DFT results

Al on Si's site next to B on Si's site in 4H-SiC (P63mc) (in its lowest form at each charge) was studied in hybrid DFT (HSE06) (remark: not checked against measurements), where its algebraically smallest eigenvalue of P_ij, the elastic dipole tensor, in the -1 charge state with E_F at the valence-band edge (positive if the crystal expands) equals -2.7 eV, its intermediate principal value of the elastic dipole tensor (positive = expansive) for charge state -1, Fermi level at the VBM equals -0.8 eV and its largest principal elastic dipole component, q = -1, Fermi level referenced to and set at the VBM (positive sign for lattice dilation) equals 4.3 eV.